Relaxed structures from a DFT study of Si on Al's site near the interface of amorphous Al2O3 on amorphous InGaZnO4

They can include metastable forms and reference structures, such as a clean host or a free molecule. Learned potentials proposed many of the starting structures, and made any amorphous part.

A periodic cell (Al51Ga20In20O158SiZn20, charge +1), relaxed in r2SCAN:
270
Lattice="11 0 0 0 11 0 0 0 25.6374" pbc="T T T"
O 7.567 9.489 0.226
Ga 8.285 3.758 0.33
O 0.266 9.924 0.261
In 2.565 3.947 0.519
Zn 6.921 0.256 0.667
Zn 3.524 0.54 0.662
O 5.692 7.198 0.662
Ga 5.686 5.311 1.083
O 8.961 5.332 1.114
In 3.561 7.515 1.082
O 1.378 7.725 1.141
In 9.401 9.086 1.065
O 5.848 3.228 1.178
In 10.944 6.144 1.178
O 3.832 5.389 1.327
O 9.073 2.661 1.617
O 3.336 9.822 1.601
O 3.083 2.191 1.655
Zn 10.979 2.895 1.656
O 0.408 0.972 1.757
Zn 1.459 9.641 1.857
O 0.928 4.471 2.205
O 5.833 0.283 2.357
O 9.658 7.542 2.549
O 8.809 10.591 2.483
Ga 5.797 2.115 2.576
O 6.384 5.551 2.872
Zn 8.45 5.811 2.977
Ga 10.383 0.291 3.107
O 4.279 7.699 3.097
Ga 2.846 2.007 3.453
Zn 8.858 2.867 3.521
O 0.42 9.724 3.534
In 4.27 9.875 3.494
O 1.06 6.704 3.743
O 7.156 2.09 3.838
O 4.599 2.673 3.905
Zn 4.986 4.682 3.983
Ga 1.34 4.862 4.004
Ga 10.746 7.976 3.99
In 7.379 10.907 4.123
O 2.913 0.352 4.201
O 9.373 4.536 4.273
Zn 2.876 7.114 4.301
In 6.024 7.311 4.284
O 1.642 2.998 4.381
O 10.113 1.455 4.509
O 6.026 9.376 4.466
O 3.213 5.18 4.606
O 7.93 6.869 4.976
Zn 1.611 10.172 5.089
O 2.974 8.823 5.17
Ga 5.755 2.412 5.496
O 6.186 4.229 5.54
O 8.767 10.034 5.467
Zn 0.162 2.917 5.686
O 10.654 8.1 5.797
O 6.622 0.88 5.956
O 0.867 4.886 5.953
In 8.295 4.977 5.972
O 5.086 6.816 6.14
In 2.822 4.042 6.426
In 9.781 0.503 6.479
O 4.192 2.333 6.616
In 8.653 8.203 6.555
Zn 0.281 6.518 6.775
O 0.818 10.705 6.789
In 3.898 8.273 6.965
Zn 2.809 0.903 7.127
O 9.786 2.584 7.073
O 1.553 2.484 7.204
Zn 5.69 5.365 7.349
O 9.376 6.3 7.409
O 4.184 10.369 7.368
O 1.747 7.662 7.652
In 6.384 10.793 7.675
O 7.462 4.387 7.8
O 7.074 8.789 7.798
Ga 0.816 9.266 7.978
O 4.051 4.503 8.091
O 8.472 0.381 8.153
In 8.122 2.524 8.512
Ga 4.462 2.678 8.565
O 6.117 1.829 8.667
In 0.259 3.009 8.797
O 10.161 9.034 8.796
Zn 8.508 5.545 9.063
O 4.252 8.266 9.071
O 3.387 1.14 9.151
O 6.044 6.077 9.262
Ga 3.925 10.157 9.291
O 2.002 9.737 9.397
Zn 2.287 7.554 9.595
O 10.966 1.141 9.686
O 9.457 3.821 9.663
In 6.393 8.113 9.659
O 5.765 10.317 9.861
O 1.711 3.856 10.017
In 9.4 10.858 9.991
Zn 1.698 0.517 10.103
Ga 4.738 5.248 10.256
O 4.599 3.383 10.397
O 0.528 6.886 10.416
O 8.366 7.066 10.378
Ga 10.043 7.919 10.374
Zn 6.155 1.227 10.56
O 8.107 1.464 10.588
O 3.255 6.349 10.745
Ga 2.948 2.978 11.174
O 9.817 9.424 11.47
In 1.249 5.27 11.561
O 2.266 1.372 11.712
In 9.157 2.869 11.659
O 3.558 9.316 11.753
Ga 4.336 7.435 11.944
O 5.453 5.838 11.99
O 6.082 8.36 12.045
Zn 7.503 6.243 12.074
O 5.252 1.11 12.22
O 0.018 3.361 12.298
Zn 5.223 10.211 12.344
O 8.107 4.477 12.42
O 2.806 4.176 12.557
O 10.161 0.78 12.849
Ga 0.903 1.484 12.908
Ga 2.444 9.098 13.237
Ga 10.536 9.876 13.184
O 0.691 8.341 13.314
Zn 4.352 4.844 13.413
O 0.405 5.595 13.478
O 3.361 7.359 13.47
Ga 5.899 1.921 13.688
O 7.768 2.086 13.761
O 8.199 7.243 13.822
O 1.378 10.715 13.755
Ga 6.732 8.34 13.902
O 5.82 3.72 13.965
Al 7.671 3.944 14.049
Al 0.042 3.968 14.07
O 6.315 10.107 14.129
O 0.944 2.468 14.39
Al 0.596 7 14.463
O 9.511 9.937 14.732
O 9.392 3.768 14.772
In 9.268 1.088 14.905
O 3.139 9.297 15.029
O 7.303 5.431 15.113
O 4.038 5.671 15.315
Al 3.603 7.519 15.302
O 5.653 7.557 15.309
O 5.263 1.391 15.383
Si 8.575 6.564 15.515
O 10.162 7.198 15.483
Al 1.897 10.452 15.522
O 1.905 6.781 15.584
Al 6.167 10.897 15.713
O 3.017 3.399 15.849
Al 5.677 5.687 15.915
O 0.614 4.308 15.972
Al 2.385 5.07 16.038
Al 1.374 2.528 16.107
Al 9.846 8.916 16.176
O 7.779 0.352 16.281
O 2.168 0.968 16.289
O 8.135 8.041 16.297
O 0.542 9.574 16.309
Al 4.55 2.744 16.405
O 10.495 1.946 16.517
Al 9.787 3.712 16.606
O 5.676 4.077 16.788
O 8.898 5.383 16.848
O 5.53 9.705 16.824
Al 6.469 8.14 16.968
O 8.067 2.936 17.171
O 3.838 7.685 17.266
Al 7.28 4.49 17.5
O 6.47 6.343 17.46
Al 7.838 1.285 17.784
O 2.425 5.263 17.809
O 2.734 10.198 17.751
O 4.231 1.926 17.923
Al 4.164 9.308 17.854
O 1.494 2.621 18.041
Al 1.007 9.618 18.029
Al 2.591 1.056 18.142
O 10.262 3.627 18.439
Al 2.668 6.899 18.361
O 10.087 9.128 18.368
O 6.442 0.596 18.634
Al 10.821 1.855 18.583
O 1.313 7.991 18.583
Al 1.128 4.341 18.671
O 6.768 8.499 18.711
O 0.8 0.231 18.777
O 9.262 0.902 18.751
O 0.104 5.783 18.964
Al 7.2 6.777 19.165
O 7.542 4.784 19.255
Al 9.445 5.08 19.316
Al 10.658 7.476 19.286
O 8.935 6.866 19.381
Al 5.072 1.545 19.471
O 4.549 9.346 19.627
Al 9.447 10.349 19.578
Al 6.364 9.991 19.77
O 3.272 0.918 19.907
O 3.445 6.743 19.94
O 1.879 4.251 20.345
O 0.41 1.962 20.399
O 5.979 2.831 20.445
O 5.942 6.38 20.363
O 7.978 10.212 20.478
Al 0.956 0.234 20.665
Al 4.84 7.772 20.748
Al 6.121 4.631 20.813
O 2.046 9.778 20.831
O 5.53 0.373 20.862
Al 3.733 10.489 20.941
O 9.772 4.695 20.998
O 0.078 7.519 21.017
O 10.435 10.363 21.006
Al 2.935 5.489 21.073
O 6.2 8.789 21.439
Al 1.276 3.003 21.475
O 4.359 4.584 21.652
Al 6.58 1.67 21.819
Al 0.046 5.81 21.843
Al 1.645 8.206 21.771
O 3.603 8.26 22.003
Al 7.584 9.635 22.109
O 1.81 6.312 22.154
O 8.245 2.353 22.262
O 7.173 4.867 22.309
Al 8.85 4.2 22.431
O 0.965 0.511 22.481
O 2.676 2.462 22.496
O 0.46 3.999 22.657
Al 10.592 10.261 22.824
O 3.842 10.937 22.754
Al 4.118 3.376 22.931
O 6.959 0.11 22.986
O 9.052 9.098 22.964
O 5.591 2.409 23.126
O 9.771 5.961 23.108
Al 2.436 0.857 23.286
O 0.761 8.902 23.274
O 5.01 6.452 23.604
Al 4.126 7.922 23.637
Al 6.565 5.777 23.72
Al 5.327 10.837 23.736
Al 9.262 7.49 23.765
Al 8.699 1.731 23.878
O 9.994 0.538 24.174
O 9.31 3.551 24.215
O 7.565 7.187 24.194
Al 0.102 3.94 24.346
O 5.343 9.135 24.252
O 4.045 3.481 24.698
O 2.81 8.059 24.769
O 2.121 0.532 24.948
Al 5.701 2.651 25.024
Al 1.029 8.419 25.016
O 6.687 4.622 25.104
O 5.181 0.816 25.228
O 7.492 1.958 25.181
O 0.99 5.154 25.235
O 10.256 7.683 25.229
Al 6.542 8.238 25.206
O 0.572 2.579 25.362
Al 0.426 0.747 25.512

A periodic cell (Al51Ga20In20O158SiZn20, charge +1), relaxed in HSE06:
270
Lattice="11 0 0 0 11 0 0 0 25.6374" pbc="T T T"
O 7.554 9.461 0.223
O 0.229 9.895 0.227
Ga 8.291 3.75 0.295
In 2.57 3.951 0.493
Zn 6.887 0.224 0.65
Zn 3.496 0.551 0.653
O 5.675 7.205 0.657
In 9.382 9.064 1.043
Ga 5.669 5.316 1.059
O 8.967 5.323 1.077
In 10.937 6.119 1.128
In 3.551 7.519 1.074
O 1.364 7.705 1.121
O 5.806 3.221 1.169
O 3.818 5.398 1.298
O 9.066 2.683 1.614
Zn 10.981 2.88 1.606
O 3.308 9.835 1.609
O 0.366 0.944 1.719
O 3.031 2.203 1.651
Zn 1.43 9.646 1.815
O 0.906 4.473 2.19
O 5.819 0.293 2.351
O 9.647 7.532 2.517
O 8.79 10.558 2.49
Ga 5.796 2.117 2.565
O 6.363 5.574 2.852
Zn 8.431 5.803 2.921
Ga 10.353 0.289 3.086
O 4.26 7.717 3.082
Ga 2.838 2.022 3.451
Zn 8.85 2.867 3.515
O 0.404 9.728 3.503
In 4.239 9.894 3.484
O 1.058 6.711 3.739
O 7.143 2.092 3.832
O 4.594 2.679 3.889
Ga 10.741 7.976 3.941
Zn 4.98 4.686 3.963
Ga 1.344 4.872 3.977
In 7.352 10.917 4.111
O 2.902 0.371 4.21
O 9.312 4.558 4.261
Zn 2.869 7.125 4.29
In 5.994 7.34 4.259
O 1.638 3.018 4.378
O 5.997 9.398 4.43
O 10.111 1.459 4.493
O 3.21 5.189 4.594
O 7.876 6.911 4.976
Zn 1.576 10.176 5.065
O 2.949 8.837 5.158
Ga 5.744 2.437 5.483
O 6.17 4.252 5.535
O 8.718 10.086 5.49
Zn 0.166 2.95 5.693
O 10.608 8.13 5.738
O 0.869 4.92 5.932
In 8.258 5.032 5.94
O 6.603 0.91 5.95
O 5.06 6.863 6.12
In 2.813 4.084 6.412
In 9.759 0.536 6.471
In 8.62 8.236 6.506
O 4.188 2.388 6.608
Zn 0.269 6.57 6.72
O 0.784 10.735 6.766
In 3.881 8.32 6.939
Zn 2.816 0.96 7.086
O 9.804 2.592 7.085
O 1.558 2.544 7.216
Zn 5.675 5.404 7.328
O 4.189 10.415 7.31
O 9.365 6.355 7.358
O 1.709 7.722 7.645
In 6.405 10.852 7.672
O 7.482 4.435 7.78
O 7.086 8.855 7.795
Ga 0.804 9.334 7.987
O 4.034 4.545 8.075
O 8.482 0.439 8.175
In 8.138 2.579 8.507
Ga 4.458 2.721 8.556
O 6.132 1.906 8.662
In 0.272 3.024 8.811
O 10.177 9.098 8.844
Zn 8.564 5.595 9.01
O 4.239 8.333 9.03
O 3.384 1.183 9.117
O 6.013 6.136 9.236
Ga 3.918 10.224 9.202
O 2.014 9.796 9.375
Zn 2.228 7.596 9.58
In 6.351 8.169 9.611
O 10.995 1.179 9.718
O 9.471 3.859 9.663
O 5.729 10.399 9.823
In 9.427 10.913 10.008
Zn 1.732 0.559 10.136
O 1.667 3.893 10.072
Ga 4.692 5.305 10.2
O 8.357 7.112 10.331
O 4.561 3.449 10.372
Ga 10.033 7.973 10.403
Zn 6.189 1.279 10.548
O 0.499 6.911 10.473
O 8.141 1.527 10.601
O 3.236 6.412 10.704
Ga 2.946 3.049 11.209
O 9.838 9.479 11.495
In 1.19 5.279 11.616
O 2.281 1.434 11.74
In 9.172 2.929 11.679
O 3.463 9.359 11.787
O 5.444 5.895 11.935
Zn 7.431 6.221 11.908
Ga 4.272 7.491 11.886
O 5.948 8.463 11.922
O 5.286 1.28 12.221
Zn 5.033 10.39 12.302
O 0.012 3.373 12.38
O 8.248 4.606 12.483
O 2.836 4.271 12.564
O 10.187 0.802 12.896
Ga 0.918 1.509 12.945
Ga 10.56 9.91 13.222
Ga 2.423 9.072 13.283
Zn 4.387 4.948 13.434
O 0.686 8.333 13.352
O 0.375 5.589 13.538
O 3.405 7.344 13.476
O 8.086 7.545 13.571
Ga 5.969 2.07 13.694
O 7.831 2.179 13.731
Ga 6.489 8.463 13.747
O 1.397 10.713 13.776
O 5.956 3.894 14.01
Al 7.807 4.045 14.097
O 6.167 10.213 14.05
Al 0.067 3.967 14.19
O 1.011 2.482 14.425
Al 0.605 6.996 14.501
O 9.591 9.993 14.794
In 9.268 1.12 14.93
O 9.425 3.725 14.913
O 3.15 9.268 15.037
O 7.565 5.636 15.121
Si 8.477 7.013 15.08
O 5.69 7.58 15.237
Al 3.634 7.497 15.326
O 5.318 1.474 15.352
O 4.123 5.683 15.377
O 10.078 7.244 15.394
Al 1.933 10.445 15.534
O 1.929 6.744 15.589
Al 6.125 10.922 15.673
O 3.089 3.398 15.869
Al 5.815 5.699 15.921
O 0.686 4.28 16.031
Al 1.436 2.514 16.141
Al 2.443 5.05 16.078
O 7.753 0.293 16.241
O 8.106 8.215 16.171
O 2.245 0.954 16.284
Al 9.88 9 16.272
O 0.609 9.539 16.322
Al 4.618 2.767 16.43
O 10.537 1.883 16.541
O 5.802 4.079 16.748
Al 9.769 3.588 16.761
O 5.515 9.706 16.782
Al 6.494 8.177 16.959
O 8.043 2.739 17.284
O 8.897 5.053 17.346
O 3.841 7.677 17.273
O 6.474 6.419 17.44
Al 7.312 4.295 17.665
Al 7.846 1.105 17.812
O 2.468 5.228 17.842
O 2.786 10.183 17.75
O 4.318 1.919 17.926
Al 4.205 9.283 17.875
Al 1.085 9.58 18.03
Al 2.671 1.037 18.135
O 1.574 2.552 18.051
O 10.069 9.072 18.282
Al 2.683 6.87 18.373
O 10.382 3.48 18.541
Al 10.88 1.748 18.611
O 1.317 7.954 18.576
O 6.443 0.488 18.67
O 9.305 0.768 18.73
Al 1.139 4.28 18.666
O 6.787 8.516 18.7
O 0.832 0.152 18.795
O 0.118 5.739 18.903
Al 9.434 5.053 19.161
Al 7.174 6.753 19.151
Al 10.65 7.409 19.245
O 7.371 4.747 19.373
O 8.915 6.844 19.36
Al 5.104 1.496 19.493
O 4.558 9.309 19.647
Al 9.458 10.242 19.581
Al 6.375 9.942 19.816
O 3.337 0.877 19.881
O 3.427 6.727 19.96
O 1.874 4.21 20.346
O 0.457 1.865 20.416
O 5.925 6.407 20.389
O 5.952 2.788 20.474
O 8 10.158 20.503
Al 0.96 0.152 20.682
Al 6.122 4.626 20.801
Al 4.825 7.755 20.775
O 2.077 9.738 20.833
O 5.551 0.337 20.899
O 9.727 4.707 20.911
Al 3.754 10.466 20.946
O 0.079 7.488 20.968
O 10.455 10.264 20.998
Al 2.92 5.457 21.071
Al 1.264 2.966 21.464
O 6.185 8.794 21.465
O 4.345 4.563 21.659
Al 6.576 1.659 21.826
Al 0.005 5.782 21.765
Al 1.639 8.154 21.757
O 3.585 8.214 22.022
O 1.769 6.263 22.132
Al 7.58 9.62 22.135
O 8.239 2.338 22.245
O 7.159 4.84 22.316
Al 8.851 4.192 22.372
O 0.955 0.429 22.494
O 2.649 2.431 22.506
O 0.38 3.941 22.608
Al 10.581 10.204 22.824
O 3.834 10.919 22.754
Al 4.108 3.337 22.918
O 6.98 0.103 23.011
O 9.046 9.066 22.974
O 5.573 2.366 23.136
O 9.76 5.933 23.062
Al 2.417 0.819 23.285
O 0.743 8.835 23.258
O 5.02 6.458 23.631
Al 4.127 7.917 23.649
Al 6.564 5.755 23.714
Al 9.263 7.451 23.748
Al 5.327 10.842 23.723
Al 8.672 1.713 23.86
O 9.966 0.514 24.151
O 9.285 3.537 24.2
O 7.568 7.163 24.189
O 5.343 9.137 24.243
Al 0.077 3.904 24.307
O 4.035 3.464 24.683
O 2.808 8.058 24.776
O 2.096 0.507 24.944
Al 5.688 2.635 25.025
Al 1.016 8.389 25.001
O 6.676 4.617 25.114
O 5.166 0.801 25.228
O 7.478 1.952 25.178
O 0.982 5.099 25.208
O 10.251 7.647 25.214
Al 6.533 8.216 25.183
O 0.537 2.545 25.323
Al 0.389 0.723 25.476

A periodic cell (Al51Ga20In20O158SiZn20, net moment 1 μB), relaxed in HSE06:
270
Lattice="11 0 0 0 11 0 0 0 25.6374" pbc="T T T"
O 7.56 9.467 0.206
O 0.236 9.9 0.212
Ga 8.289 3.762 0.294
In 2.564 3.956 0.492
O 5.67 7.203 0.635
Zn 6.905 0.232 0.665
Zn 3.504 0.555 0.66
In 9.386 9.072 1.039
Ga 5.666 5.316 1.057
O 8.962 5.338 1.065
In 10.937 6.126 1.135
In 3.549 7.526 1.073
O 1.363 7.711 1.108
O 5.803 3.225 1.159
O 3.814 5.405 1.278
O 3.028 2.209 1.643
O 9.066 2.694 1.603
Zn 10.981 2.881 1.61
O 3.309 9.831 1.595
O 0.361 0.945 1.709
Zn 1.43 9.651 1.813
O 0.914 4.477 2.173
O 5.809 0.303 2.336
O 9.651 7.54 2.505
O 8.781 10.575 2.461
Ga 5.791 2.126 2.564
O 6.359 5.572 2.838
Zn 8.426 5.815 2.922
Ga 10.345 0.292 3.081
O 4.256 7.716 3.074
Ga 2.83 2.031 3.448
Zn 8.853 2.872 3.514
O 0.398 9.733 3.491
In 4.233 9.894 3.482
O 1.059 6.717 3.71
O 7.143 2.099 3.818
O 4.587 2.687 3.882
Ga 10.739 7.978 3.938
Zn 4.98 4.695 3.969
Ga 1.337 4.878 3.971
In 7.349 10.929 4.108
O 2.89 0.373 4.185
O 9.322 4.568 4.242
Zn 2.866 7.129 4.294
In 5.993 7.344 4.262
O 1.617 3.022 4.357
O 5.999 9.401 4.408
O 10.103 1.468 4.477
O 3.205 5.193 4.587
O 7.883 6.912 4.956
Zn 1.572 10.181 5.064
O 2.951 8.845 5.151
Ga 5.727 2.446 5.486
O 6.168 4.256 5.529
O 8.724 10.094 5.468
Zn 0.16 2.967 5.691
O 10.615 8.139 5.734
O 6.572 0.908 5.931
O 0.866 4.939 5.918
In 8.27 5.033 5.934
O 5.053 6.867 6.118
In 2.807 4.115 6.426
In 9.76 0.546 6.465
In 8.615 8.248 6.497
O 4.168 2.406 6.606
Zn 0.267 6.581 6.733
O 0.797 10.752 6.77
In 3.875 8.327 6.945
Zn 2.788 0.968 7.089
O 9.791 2.612 7.072
O 1.547 2.571 7.213
Zn 5.682 5.416 7.328
O 4.182 10.425 7.323
O 9.363 6.367 7.352
O 1.711 7.729 7.649
In 6.388 10.867 7.671
O 7.474 4.45 7.774
O 7.07 8.872 7.784
Ga 0.799 9.341 7.987
O 4.037 4.56 8.096
O 8.466 0.452 8.165
In 8.128 2.591 8.495
Ga 4.441 2.724 8.554
O 6.115 1.909 8.651
In 0.263 3.044 8.808
O 10.171 9.104 8.846
Zn 8.558 5.613 9.002
O 4.232 8.34 9.043
O 3.355 1.202 9.115
O 6.015 6.144 9.242
Ga 3.902 10.235 9.213
O 2.002 9.807 9.386
Zn 2.231 7.613 9.59
In 6.356 8.182 9.607
O 10.961 1.21 9.746
O 9.464 3.883 9.657
O 5.69 10.421 9.878
In 9.399 10.914 10.003
Zn 1.7 0.575 10.128
O 1.669 3.891 10.086
Ga 4.682 5.301 10.179
O 8.361 7.112 10.34
O 4.564 3.441 10.38
Ga 10.034 7.979 10.406
O 0.509 6.926 10.488
Zn 6.172 1.324 10.552
O 8.124 1.55 10.602
O 3.228 6.402 10.711
Ga 2.946 3.037 11.214
O 9.848 9.483 11.505
In 9.18 2.96 11.642
In 1.219 5.296 11.616
O 2.273 1.425 11.744
O 3.464 9.341 11.79
O 5.439 5.886 11.934
Zn 7.423 6.213 11.891
Ga 4.274 7.483 11.887
O 5.949 8.454 11.941
O 5.276 1.283 12.235
Zn 5.07 10.377 12.228
O 0.009 3.361 12.39
O 8.243 4.605 12.496
O 2.838 4.254 12.58
O 10.183 0.794 12.926
Ga 0.908 1.512 12.943
Ga 10.562 9.903 13.225
Ga 2.431 9.07 13.286
Zn 4.395 4.941 13.423
O 0.694 8.329 13.369
O 0.39 5.581 13.544
O 3.408 7.333 13.484
O 8.089 7.54 13.585
Ga 5.963 2.062 13.707
O 7.82 2.173 13.767
Ga 6.493 8.463 13.754
O 1.401 10.709 13.781
O 5.953 3.891 14.031
Al 7.809 4.032 14.104
O 6.182 10.213 14.054
Al 0.07 3.959 14.185
O 1.017 2.477 14.432
Al 0.611 6.987 14.508
O 9.594 9.979 14.804
In 9.268 1.109 14.931
O 9.433 3.726 14.919
O 3.148 9.259 15.05
O 7.569 5.625 15.133
Si 8.48 7.003 15.086
O 5.693 7.572 15.247
Al 3.636 7.488 15.328
O 5.318 1.466 15.37
O 4.124 5.675 15.387
O 10.083 7.231 15.404
Al 1.929 10.439 15.528
O 1.931 6.736 15.603
Al 6.132 10.915 15.673
O 3.09 3.388 15.881
Al 5.817 5.686 15.919
O 0.688 4.271 16.047
Al 1.438 2.505 16.146
Al 2.448 5.042 16.083
O 8.112 8.202 16.186
O 7.759 0.282 16.251
O 2.243 0.941 16.295
Al 9.884 8.989 16.275
O 0.612 9.533 16.332
Al 4.62 2.759 16.438
O 10.54 1.877 16.551
Al 9.78 3.588 16.759
O 5.801 4.071 16.761
O 5.52 9.701 16.786
Al 6.493 8.166 16.958
O 8.046 2.735 17.289
O 3.846 7.672 17.279
O 8.902 5.048 17.352
O 6.476 6.407 17.444
Al 7.316 4.291 17.666
Al 7.847 1.101 17.815
O 2.474 5.222 17.849
O 2.791 10.179 17.77
O 4.316 1.914 17.936
Al 4.21 9.278 17.875
Al 1.092 9.576 18.037
Al 2.671 1.03 18.142
O 1.577 2.546 18.058
O 10.072 9.064 18.292
Al 2.686 6.866 18.374
O 10.385 3.477 18.545
Al 10.88 1.744 18.608
O 1.32 7.948 18.579
O 6.444 0.483 18.674
O 9.305 0.765 18.737
Al 1.139 4.276 18.663
O 6.788 8.508 18.701
O 0.83 0.148 18.799
O 0.119 5.735 18.903
Al 7.176 6.747 19.15
Al 9.437 5.047 19.163
Al 10.65 7.405 19.246
O 7.375 4.74 19.376
O 8.916 6.838 19.364
Al 5.104 1.487 19.498
O 4.563 9.303 19.649
Al 9.462 10.239 19.585
Al 6.378 9.935 19.816
O 3.335 0.871 19.892
O 3.431 6.725 19.961
O 1.873 4.21 20.344
O 0.456 1.864 20.418
O 5.926 6.4 20.386
O 5.954 2.78 20.473
O 8.002 10.152 20.503
Al 0.963 0.153 20.684
Al 6.123 4.619 20.799
Al 4.83 7.75 20.776
O 2.072 9.733 20.827
O 5.553 0.329 20.9
O 9.731 4.701 20.912
O 0.079 7.484 20.968
O 10.456 10.268 21.002
Al 3.753 10.453 20.95
Al 2.922 5.453 21.069
Al 1.266 2.966 21.463
O 6.193 8.785 21.463
O 4.346 4.555 21.65
Al 6.578 1.653 21.827
Al 0.009 5.778 21.767
Al 1.639 8.154 21.755
O 3.589 8.228 22.016
O 1.775 6.266 22.129
Al 7.581 9.618 22.135
O 8.239 2.336 22.241
O 7.159 4.839 22.312
Al 8.849 4.192 22.372
O 0.962 0.428 22.494
O 2.652 2.431 22.5
O 0.39 3.948 22.607
Al 10.584 10.207 22.828
O 3.836 10.919 22.754
Al 4.11 3.337 22.916
O 6.978 0.1 23.006
O 9.048 9.067 22.971
O 5.574 2.365 23.132
O 9.758 5.936 23.057
Al 2.422 0.823 23.286
O 0.745 8.836 23.252
O 5.017 6.456 23.596
Al 4.129 7.918 23.643
Al 6.56 5.758 23.708
Al 9.263 7.452 23.747
Al 5.328 10.843 23.727
Al 8.677 1.72 23.861
O 9.968 0.519 24.143
O 9.285 3.542 24.188
O 7.564 7.166 24.177
O 5.346 9.136 24.235
Al 0.077 3.911 24.306
O 4.034 3.466 24.677
O 2.809 8.056 24.764
O 2.103 0.517 24.944
Al 5.688 2.635 25.023
Al 1.018 8.39 24.997
O 6.674 4.619 25.103
O 5.168 0.804 25.224
O 7.48 1.955 25.171
O 0.978 5.11 25.199
O 10.251 7.651 25.206
Al 6.537 8.221 25.18
O 0.535 2.55 25.315
Al 0.395 0.729 25.476
